{"formula": "ScRhCl₆", "sg": "C2", "xc": "DFT (r2SCAN)", "bandgap (r2SCAN, SOC not included) [eV]": 2.10}
{"formula": "Rb₂NaScCl₆", "sg": "Fm-3m", "xc": "DFT (r2SCAN)", "bandgap (r2SCAN, SOC not included) [eV]": 4.40}
{"formula": "Cs₂GeOS₂", "sg": "C2/m", "xc": "DFT (r2SCAN)", "bandgap (r2SCAN, SOC not included) [eV]": 3.44}
{"formula": "ordered Cs₁.₅Rb₀.₅CuP", "sg": "Pm", "xc": "DFT (r2SCAN)", "bandgap (r2SCAN, SOC not included) [eV]": 0.91}